First-principles data

At the DFT-PBE level, HfTa2Mo2Re in P4/mmm shows a density of 14.84 g/cm³, an energy above competing phases of 66 meV/atom, a cohesive energy of 7.39 eV/atom and a states at Fermi level of 0.77 per eV per atom. According to DFT-r2SCAN, CaNH in R3m, #160 has a calculated least direct gap of 3.07 eV. According to an independent-particle absorption spectrum (r²SCAN, shifted to HSE06's gap), LuYS$_{3}$ in Cmcm, #63 has an electronic permittivity by independent particles of 6.52, a long-wave birefringence by independent particles of 0.088, a long-wave refractive index by independent particles of 2.55, a spread of the onset of absorption between polarisations of 0.23 eV and a calculated height of the onset of absorption above the band gap of 1.10 eV. According to phonons alone in r²SCAN, at 300 K, Ca2PdH4 in I4/mmm has a mean free path of electrons at 300 K in r2SCAN of 15.5 nm.